Computed values

* monoclinic hafnium oxide, Sn-Ba pair (Sn_{Hf}–Ba_{Hf}), q = -2: DFT-r2SCAN Bader charge on a single O atom at 3.3 Å from the defect centre -1.33 e, O Bader charge averaged over 3 atoms located 3.4 Å from the center of the defect -1.29 e, Bader charge on a single O atom at 3.5 Å from the defect centre -1.35 e, Bader charge on a single O atom at 3.9 Å from the defect centre -1.34 e, Bader charge on a single O atom at 4.1 Å from the defect centre -1.35 e, Bader charge on a single O atom at 4.5 Å from the defect centre -1.35 e
* α-cristobalite SiO2(101) with 4.9 single silanols per nm², surface O atom (bonded to H and Si, and to V of the adsorbate; donating an H bond to O; 0.1 Å below the adsorbate-free surface's top heavy atom) beside the adsorbed product of the step O-H* + VCl4 → O-VCl3* + HCl, coverage 0.61 per nm²: r2SCAN on r2SCAN+rVV10 geometries (remark: the product may have lower forms) ground-state partial charge on O from Bader analysis -1.46 e, q_Bader(O) with the core hole (hole charge included) -0.95 e
* clean h-La2O3(0001) surface, O atom (bonded to H and C, and to La of the surface) of intact adsorbed acetic acid, adsorption density 0.83 nm⁻²: r2SCAN on r2SCAN+rVV10 geometries (remark: at best metastable, as a reacted form is lower; a little less sure, as it converged slowly) q_Bader(O) with the core hole (hole charge included) -0.75 e, screening electrons gained by the adsorbate with the core hole (Bader count, which overstates charge transfer) 0.25
* bare InP (110) substrate, O atom (bonded to P of the surface; accepting an H bond from O) of reacted H2O2 (split into O (on P) and H2O (on In)), adsorption density 0.68 nm⁻²: r2SCAN on r2SCAN+rVV10 geometries (remark: other products may be lower) ground-state partial charge on O from Bader analysis -1.43 e, q_Bader(O) with the core hole (hole charge included) -0.85 e, screening electrons gained by the adsorbate with the core hole (Bader count, which overstates charge transfer) 0.40
* fluorinated bixbyite Y2O3(111), with 3.1 bridging F per nm², surface O atom (bonded to 3 Y, and to Mo of the adsorbate; 0.2 Å below the adsorbate-free surface's top heavy atom) beside reacted MoO2Cl2 (split into ClMoO2 (on O and Y) and Cl (on Y)), coverage 0.52 per nm²: r2SCAN on r2SCAN+rVV10 geometries (remark: other products may be lower) ground-state partial charge on O from Bader analysis -1.20 e, q_Bader(O) with the core hole (hole charge included) -0.75 e
* pristine monoclinic ZrO2(-111), surface O atom (bonded to 3 Zr, and to S of the adsorbate; 0.2 Å below the adsorbate-free surface's top heavy atom) beside reacted SF4 (split into F3S (on O and Zr) and F (on Zr)), adsorption density 0.75 nm⁻²: r2SCAN on r2SCAN+rVV10 geometries (remark: other products may be lower) ground-state partial charge on O from Bader analysis -1.36 e, q_Bader(O) with the core hole (hole charge included) -0.81 e
* α-quartz germanium dioxide, H-vacancy pair (H_{i}–V_{Ge}), q = -3: DFT-r2SCAN Bader charge on a single O atom at 2.1 Å from the defect centre -1.27 e, Bader charge on a single O atom at 2.2 Å from the defect centre -1.22 e, Bader charge on a single O atom at 2.5 Å from the defect centre -1.22 e, Bader charge on a single O atom at 2.6 Å from the defect centre -1.22 e, Bader charge on a single Ge atom at 3.3 Å from the defect centre 2.44 e, Ge Bader charge averaged over 2 atoms of the type with the lower signed value among 2 types 3.4 Å from the defect center 2.43 e
* bare anatase TiO2(101), surface O atom (bonded to 2 Ti, and to Si of the adsorbate; 0.1 Å above the adsorbate-free surface's top heavy atom) beside reacted SiH2Cl2 (split into ClH2Si (on O and Ti) and Cl (on Ti)), coverage 0.86 per nm²: r2SCAN on r2SCAN+rVV10 geometries (remark: other products may be lower) ground-state partial charge on O from Bader analysis -1.46 e, q_Bader(O) with the core hole (hole charge included) -0.88 e
* monoclinic HfO2(010) between Mo(110) electrodes with 5.6 more O per nm², O atom (bonded to 3 Hf at 2.06 to 2.17 Å and 1 Mg at 2.28 Å; bonded to the added Mg; 4.4 Å into the monoclinic HfO2(010) from the electrode's outer plane) at Mg on Hf's site (3.2 Å into the monoclinic HfO2(010) from the electrode's outer plane) in a stack: DFT-r2SCAN (remark: one small model of the interface) Bader partial charge q of oxygen (ground state) -1.39 e, increase in electron population on the core-hole atom from states within about 1 eV of the Fermi energy 0.00
* zirconium silicate (I41/amd), F-Al pair (F_{O}–Al_{Si}), charge 0, atom: O with 1 Al at 1.70 Å and 2 Zr at 2.05 to 2.22 Å, 1.7 Å from the defect: DFT-r2SCAN ground-state q_Bader(O) -1.43 e, O Bader charge variation ΔQ with respect to the perfect lattice 0.05 e
* TiN(111), with a full layer of NH in the places of the next N, O atom (in CH3O3S, which has no bond to the surface; bonded to S; accepting an H bond from N; one of 3 alike) of reacted MeSO3H (split into CH3O3S (with no bond to the surface) and H (on N)), coverage 1.08 per nm²: r2SCAN on r2SCAN+rVV10 geometries (remark: an idealized termination; other products may be lower; the hole is probably overscreened in this small cell) q_Bader(O) with the core hole (hole charge included) -0.77 e, screening electrons gained by the adsorbate with the core hole (Bader count, which overstates charge transfer) 0.14
* HfZrO4 (Pc), Sr on Hf's site next to Ti on Hf's site, polar orthorhombic phase, Hf and Zr in alternate (001) planes, charge -2: DFT-r2SCAN Bader charge on a single O atom at 3.2 Å from the defect centre -1.29 e, Bader charge on a single Zr atom at 3.4 Å from the defect centre 2.64 e, Bader charge on a single O atom at 3.7 Å from the defect centre -1.32 e, Bader charge on a single O atom at 3.8 Å from the defect centre -1.34 e, Bader charge on a single O atom at 3.9 Å from the defect centre -1.32 e, Bader charge on a single O atom at 4.0 Å from the defect centre -1.33 e
* tantalum hemicarbide (P-3m1), O bound to the Ta vacancy, O surrounded by 5 Ta and 1 C, with matrix C pushed off the regular sites: DFT-r2SCAN net Bader charge of oxygen -1.33 e, oxygen atomic volume V from Bader partitioning 9.8 Å³
* hydroxylated wurtzite ZnO(10-10), with 3.0 terminal OH, 3.0 bridging OH and 3.0 H2O per nm², surface O atom (bonded to H and Zn, and to Mg of the adsorbate; accepting an H bond from O; 0.1 Å below the adsorbate-free surface's top heavy atom) beside the adsorbed product of the step O-H* + MgCp2 → O-Mg(C5H5)* + CpH, coverage 0.75 per nm²: r2SCAN on r2SCAN+rVV10 geometries (remark: the product may have lower forms) ground-state partial charge on O from Bader analysis -1.34 e, q_Bader(O) with the core hole (hole charge included) -0.87 e